Task: estimate the r²SCAN result for TiIrGa (P-62m).
Answer: resistivity × MFP, worst axis 115 ×10⁻¹⁶ Ω m²

Q: What does r²SCAN give for TaGa (Cmcm)?
A: The mean imaginary dielectric constant ε₂ due to interband transitions at wavelengths of 800 to 2500 nm is 37.